Simulation summary

crystal	space group	system	theory	substitution energy [eV]
tetragonal Ca2Ge	No. 139	La_Ca, 1-in-16 doping, with +1.5% equibiaxial strain parallel to (001)	DFT-PBE	0.20
tetragonal TiTaRu2	No. 123	Nb_Ti, sublattice concentration 1/8	DFT-PBEsol	1.34